Simulation summary

[r2SCAN+rVV10 shifted to the HSE06 gap] CsRbGa2Cl8 (space group R-3): refractive index extrapolated to infinite wavelength = 1.64, high-frequency relative permittivity = 2.68, refractive index at 589 nm = 1.66, zero-frequency electronic birefringence Δn(0) = 0.000, 589 nm birefringence = 0.000, Abbe no. = 47